DFT results

RPBE predicts that in-plane diffusion of Ti in the Σ = 7 (321)[-111] symmetric tilt grain boundary of Al (fcc) (remark: the same calculation in r2SCAN missed its lab check) has a substitutional titanium energy relative to the most stable titanium state there of 0.00 eV and a ΔE<sub>int</sub> for Ti (interstitial or interstitialcy, relative to the most stable Ti state there) of 0.31 eV.